Simulation summary

Ca2TiO4 in the Ruddlesden-Popper structure (-2% biaxially strained (001) film, orthorhombic Pbca, axes as in the undistorted Ruddlesden-Popper cell, a ≤ b) was studied in PBEsol on r2SCAN+rVV10 geometries (remark: this method missed its lab check), where its optical dielectric constant ε_opt (E ∥ a) equals 5.23, its electronic dielectric constant ε_∞ along b equals 5.23 and its optical-frequency dielectric constant for E ∥ c equals 4.89.

A Ga atom (neighbours O at 1.85, 1.85 and 1.85 Å; H at 1.65 Å; nearest metal Zn at 3.03 Å; 1.65 Å from the defect) at an O vacancy holding one H (charge +1; as H on metal; the missing O was bonded to 2 Ga and 1 Zn; nearest metals Ga at 1.8 Å, Zn at 1.8 Å, Ga at 2.9 Å, Zn at 3.8 Å and Ga at 3.9 Å) in InGaZnO4 in the amorphous state was studied in r2SCAN ΔSCF (remark: not checked against measurements; a learned potential made the glass; without the cell's charged background, about 0.2 eV higher per unit of positive charge), where its Ga 2p core-level shift (CLS) from the mean Ga binding energy in the pristine film equals 0.56 eV.

Within r2SCAN+rVV10//rev-vdW-DF2, SiCl3 surface species on a TaSi2(10-12) slab with silicon termination (remark: the same calculation in rev-vdW-DF2 missed its lab check) is found to have a formation energy E_f with respect to gaseous HCl, SiH4 and H2 of -3.36 eV.

Within RPBE, S at the asymmetric 52.2° grain boundary (3 -4 0)/(2 -11 10) (Σ75) in fcc Rh (lowest arrangement found, 3.69 solute atoms per nm²) (remark: not checked against measurements) is found to have a ΔE_seg averaged per solute atom, reference most stable site in bulk Rh (negative = bound) of -2.06 eV.

single Ni atom on freestanding monolayer 1H-MoTe2 with a V_Mo defect was studied in rev-vdW-DF2 on r2SCAN+rVV10 geometries (remark: not checked against measurements; assumes that the spin changes freely), where its through-sheet diffusion barrier from the deepest site equals 0.16 eV.

the gas-phase dissociative ionization e⁻ + FeCpCl → FeCp + Cl⁺ + 2 e⁻ was studied in PBE0-D3(BJ)//ωB97X-D3(BJ) (remark: not checked against measurements; a ground state's spin is unsure), where its thermodynamic threshold energy at 0 K equals 17.70 eV.

Within ωB97M-V/SMD//B3LYP-D4 with 12 explicit outer waters and a learned potential's vibrations, the aqueous conversion of [Hf(C4H3O6)(OH)2(H2O)]⁻ (octahedral, singlet, ligand bound by 1 alcohol O and 2 carboxyl O, protonated at alcohol O) to [Hf(C4H3O6)(OH)2(H2O)2]⁻ (capped trigonal prismatic, singlet, ligand bound by 1 alcohol O and 2 carboxyl O, protonated at alcohol O) (balanced by liquid water; ligand, in any protonation state: L-tartrate) (remark: not checked against measurements; unsure by about 10 kJ/mol) is found to have a standard free energy change ΔG° at 25 °C of 15.0 kJ mol⁻¹.

Within HSE06 hybrid DFT, substitutional W on the Hf site in ferroelectric orthorhombic HfO2 (remark: spin-orbit coupling matters here, and is left out; less sure for a partly filled d or f shell; the host's gap may be too narrow) is found to have a (3−/1−) transition level above the valence band of 5.19 eV, a (3−/1−) transition level below the conduction band of 0.89 eV, a (4−/3−) transition level above the valence band of 5.41 eV and a (4−/3−) transition level below the conduction band of 0.67 eV.

Within r2SCAN+rVV10, the reaction Ta(NMe2)5 → TaC8H24N4* + C2H6N* (Ta(NMe2)5 = pentakis(dimethylamido)tantalum) on Mo (110), bare (supercell area of 1.12 nm²) (remark: this method missed its lab check on barriers; the saddle may be that of another motion) is found to have an E_TS − E(separated reactants) of -1.27 eV.

Within HSE06 hybrid DFT, a C monovacancy neighboring substitutional Cl on the C site in 4H-SiC (hh configuration (hexagonal C site + hexagonal C site), total magnetic moment 1 μB for q = +2 and 0 μB for q = +1, metastable configuration for q = +2) (remark: such values missed their lab check) is found to have an E(q = +2, R_eq of q = +1) − E(q = +2, R_eq of q = +2) of 0.48 eV, a Huang–Rhys factor in charge state +2, starting from the geometry of charge state +1 of 10, an energy of the effective phonon mode at charge +2, 1D configuration coordinate for the +2/+1 transition of 41 meV, an E(q = +1, R_eq of q = +2) − E(q = +1, R_eq of q = +1) of 0.51 eV, a Huang–Rhys factor in charge state +1, starting from the geometry of charge state +2 of 10 and an energy of the effective phonon mode at charge +1, 1D configuration coordinate for the +2/+1 transition of 46 meV.

Within RPBE//rev-vdW-DF2, CCCCC* dissociation to CCCC* + C* on MnP-type RhSi(011) (Si termination, b < a < c setting) (remark: not checked against measurements) is found to have a reaction energy with each species adsorbed separately of 0.73 eV.

Within r2SCAN+rVV10, wurtzite Al0.75Sc0.25N with 8.33% Y on the cation sublattice (σ = 0, single SQS configuration, Al32Sc12Y4N48) is found to have a mean Born effective charge of N, ⊥ c of -2.77 e and a mean c-axis Born effective charge of N of -2.93 e.

gaseous CoCp(NH3) (name: ammine(cyclopentadienyl)cobalt) was studied in ωB97M-V without VV10//ωB97X-D3(BJ), where its dipole moment μ equals 6.30 D.

An O monovacancy neighboring substitutional C on the O site in monoclinic Ga2O3 (charge +1, spin 1/2, on the O site with 3 Ga at a mean 1.91 Å and the O site with 4 Ga at a mean 2.01 Å, about Cs symmetry, nucleus: Ga with 4 O at 1.79 to 2.04 Å, part of the defect, 4.96 Å from the atom with the most spin) was studied in r2SCAN on HSE06 geometries (remark: this charge is never the stable one), where its ⁶⁹Ga quadrupolar coupling constant C_Q equals 59.7 MHz and its atomic spin population (Voronoi partitioning) equals 0.000 electrons.

Within r2SCAN+rVV10, Cs/1H-MoS2 monolayer with one upper-face S monovacancy (one Cs atom, no substrate) (at the transition state for crossing the sheet) is found to have a Δz from the sheet mid-plane (positive upward) of -0.81 Å, a net Bader charge of Cs of 0.59 e, a Cs magnetic moment (Hirshfeld) of 0.03 μB, a total magnetic moment of 1 μB, a shortest Cs-Mo distance of 2.63 Å and a shortest Cs-S distance of 2.65 Å.

gaseous Fe(NO) (name: nitrosyliron) was studied in B2GP-PLYP-D3(BJ)//ωB97X-D3(BJ) (remark: not checked against measurements; a ground state's spin is unsure), where its vertical ionisation energy (VIE) equals 7.38 eV, its IE_ad equals 7.27 eV, its vertical electron affinity equals 1.24 eV and its AEA equals 1.32 eV.

Within HSE06 hybrid DFT, substitutional Cu on the In site in bixbyite In2O3 (indium site having 6 oxygen neighbours, mean distance 2.19 Å, excess of spin-up over spin-down worth 2 μB at charge 0 and 1 μB at charge -1, charge 0 relaxed to a metastable form) is found to have a generalized coordinate change ΔQ, charge states 0/-1 of 2.37 amu^½ Å and a max. atomic displacement, 0/-1 of 0.26 Å.

one Cs atom on free-standing monolayer h-BN with a divacancy was studied in rev-vdW-DF2 on r2SCAN+rVV10 geometries (remark: not checked against measurements), where its through-plane migration barrier across the sheet from the landing site equals 5.60 eV.

splitting of chemisorbed NH3 into adsorbed NH2 and a hydrogen adatom on Al-terminated θ-CuAl2(001) was studied in optB88-vdW//rev-vdW-DF2 (remark: not checked against measurements), where its reaction energy with each species adsorbed separately equals -0.52 eV.

Within rev-vdW-DF2, the reaction TiI4* + SiH3* → TiI3* + SiH3I* on Si/Ti-terminated Ti5Si3(0001) (remark: the program warned about an electronic state) is found to have a Ti-I bond length in the transition state (breaking bond) of 4.39 Å, an I-Si separation at the saddle point for the nascent bond of 2.61 Å, a transition-state imaginary-mode wavenumber with immobile slab atoms, sign dropped of 31 cm^-1, a net adsorbate charge at the transition state from Bader analysis of -1.35 e and a ZPE correction to E_a,fwd of 0.00 eV.

Within ωB97M-V//ωB97X-D3(BJ), the gas-phase dissociation InF2Cl⁺ → InF2 + Cl⁺ (remark: not checked against measurements) is found to have a ΔE_diss(0 K) of 4.87 eV.

A Zn atom (neighbours O at 1.92, 1.96, 1.97 and 2.08 Å; nearest metal In at 2.89 Å; 2.33 Å from the defect) at interstitial H (charge +1; as a hydroxyl; nearest metals Zn at 2.3 Å, Zn at 2.4 Å, Zn at 2.5 Å, Zn at 2.6 Å and In at 2.7 Å) in amorphous 1:1:4 indium-gallium-zinc oxide was studied in LAK on r2SCAN geometries (remark: such values missed their lab check; a learned potential made the glass; the sign means little, as η is near 1), where its C_Q (e²qQ/h) of ⁶⁷Zn equals -18.3 MHz and its EFG asymmetry parameter η equals 0.92.

Diffusion of interstitial Cr in zinc blende SiGe (an ordered alloy, path: the lowest for long-range travel, charge +1) was studied in DFT (PBEsol) (remark: a rival form or path lies close; not checked against measurements), where its lowest principal value of the elastic dipole difference, saddle point minus orientation-averaged ground state (positive = expansive) equals 1.4 eV, its middle eigenvalue of ΔP = P_saddle − ⟨P_ground state⟩, with ⟨ ⟩ the average over orientations (positive for lattice expansion) equals 3.8 eV and its maximum eigenvalue of the elastic dipole difference P_saddle − ⟨P_gs⟩, with ⟨ ⟩ the average over orientations (positive = expansive) equals 3.8 eV.

Within r2SCAN-D4//ωB97X-D3(BJ), the gas-phase dissociative ionization e⁻ + TaCl3I → TaCl3⁺ + I + 2 e⁻ (remark: not checked against measurements) is found to have a thermodynamic threshold energy at 0 K of 10.48 eV.

the reaction Mo((CH3)3CN)2(N(CH3)2)2(NH2)* → Mo((CH3)3CN)2(HN(CH3)2)(N(CH3)2)(NH)* on Mo/N-terminated β-Mo2N(001) was studied in optB88-vdW//rev-vdW-DF2 (remark: the same calculation in rev-vdW-DF2 missed its lab check; the program warned about an electronic state; a much lower path may exist), where its forward barrier E_a,fwd, referenced to the adsorbed reactant equals 2.16 eV.

the gas-phase dissociation EtCOOH → C2H5 + HOCO (parent molecule: propionic acid) was studied in ωB97M-V//ωB97X-D3(BJ) (remark: not checked against measurements), where its ΔE_diss(0 K) equals 4.04 eV.

Within rev-vdW-DF2 on r2SCAN+rVV10 geometries, the reaction Si-CH3 + H2O → Si-OH + CH4 of one molecule with one Si-CH3 bond in OSG (SiCOH) with one methyl group per three Si atoms (modeled as Si30C10O55H30) (one representative site, d(Si–C) = 1.83 Å, attacked Si bound to 3 O + 1 C, leaving C to 3 H + 1 Si, ∠Si–C–X = 110°, 111°, 111°) (remark: the same calculation in r2SCAN+rVV10 missed its lab check on reaction energies; the glass is a bond-switching model) is found to have an E(reacted glass) + E(gas-phase by-product) − E(pristine glass) − E(gas-phase reactant) of -1.06 eV.

Within HSE06 hybrid DFT, w-ZnO with 4.17% Sc and 2.08% compensating vacancies on the cation sublattice (σ = 0, single SQS configuration, Zn45Sc2O48) (remark: not checked against measurements) is found to have a basal-plane static dielectric constant at fixed strain of 8.21 and a static dielectric constant parallel to c at constant strain, ε_∥^S of 9.56.

an O dangling bond (backed by two Hf) with added H near the interface of amorphous HfO2 on monolayer WS2 (1.2 Å into the amorphous HfO2 from interface 1) was studied in HISS (remark: one site in one model; a lower structure may be missing; not checked against measurements), where its passivation reaction energy (negative if exothermic) exchanging atoms with H2 molecules (Fermi level at mid-gap of monolayer WS2) equals -1.93 eV.

Within DFT (PBEsol), wurtzite AlN with 33.3% La on the cation sublattice ((0001) film, -1% epitaxial strain, one Al32La16N48 SQS supercell) (remark: not checked against measurements) is found to have a basal-plane static dielectric constant at fixed strain of 16.82 and a static dielectric constant parallel to c at constant strain, ε_∥^S of 18.52.

wurtzite GaN with In on 33.3% of the cation sites (stress-free, one quasi-random Ga32In16N48 cell) was studied in r2SCAN meta-GGA (remark: not checked against measurements), where its a-axis lattice constant equals 3.304 Å and its unit-cell parameter c equals 5.361 Å.

Within transition-state theory on optB88-vdW//r2SCAN+rVV10, the reaction [C6H5N]H* + HfCp(NMe2)3 → [C6H5N]Hf(C5H5)(NMe2)2* + HNMe2 (HfCp(NMe2)3 = (cyclopentadienyl)tris(dimethylamido)hafnium) at a full inhibitor layer of aniline (bound by aniline → C6H6N* + ½ H2; 1.9 per nm²) on Ru (0001), bare (10 Pa gas pressure, 1.57 nm² cell) (remark: not checked against measurements; with estimated vibrations) is found to have a log10 of the surface reaction rate constant relative to the adsorbed state, k in s⁻¹, T = 250 °C of 2.2.